Calculated properties

| Formula | System | Method | Remark | Result |
|---|---|---|---|---|
| amorphous In-Ga-Zn oxide (In:Ga:Zn = 4:1:1) | O atom (bonded to 4 In; 3.44 Å from the defect) at an O vacancy with one H 4.2 Å away (charge -1; as H on metal; the missing O was bonded to 1 In and 2 Ga; the metals nearest to the vacant site are Zn at 1.7 Å, In at 1.8 Å, In at 2.3 Å, In at 2.4 Å and Ga at 3.5 Å) | HSE06 on r2SCAN geometries | such values missed their lab check; a learned potential made the glass; metals trap two of the electrons, and in HSE06 such forms are almost never as stable as charge +1 | ¹⁷O C_Q 0.81 MHz |
| hexagonal lanthanum oxide | vanadium incorporated on the La sublattice, M_tot = 1 μ_B at q = +1, M_tot = 2 μ_B at q = 0 | r2SCAN + one-dimensional multiphonon theory with HSE06 coupling | from an extrapolated curve; other routes probably dominate; depends on where the coupling is taken; such values missed their lab check badly, and real capture can be far faster | electron capture cross-section σ_n at 300 K via direct multiphonon emission, defect charge q = +1 before capture 1.8e-14 cm² |